First-principles data

Crystal	Symmetry	Functional	Mass density [g/cm³]	Cohesive energy [eV per atom]
CdZnTe2	P-4m2	r2SCAN meta-GGA	5.65	2.33